Simulation summary

zinc selenide (ZnSe) [P4₂/mnm], (110) facet, 12.1 Å thick | r2SCAN (remark: doubtful: the cell's symmetry or starting geometry may have kept it from a lower structure) | work function: 4.88 eV [lab value: ZnSe (F-43m): work function = 4.84 eV]
GaPd₂Y(100) surface [Pnma], 3.6 Å thick | r2SCAN+D3(BJ)-ATM | work function: 4.17 eV
MoTi₄(010) surface [P2₁/m], 8.7 Å thick | PBEsol | work function: 4.36 eV
Pb₂Pd, film, in (100) orientation,, roughly 14 Å in thickness, outermost Pb sites occupied by Ge | r2SCAN+SOC | work function: 4.60 eV
Ru₄ScSn₆(100) surface [I-42m], 10.2 Å thick | HSE06 | work function: 4.28 eV
As₄PSn₅(110) surface [I4/mmm], 11.3 Å thick | BEEF-vdW | work function: 4.69 eV
AlIrMgTi(110) surface [F-43m], 13.1 Å thick | r2SCAN+SOC | work function: 4.15 eV
zircon-type praseodymium chromate(V), (110) facet, 5.1 Å thick | PBEsol+SOC | work function: 4.67 eV